PbCd5S6 (space group R3) / r²SCAN / hole mass (harmonic mean over directions): 1.423 m_e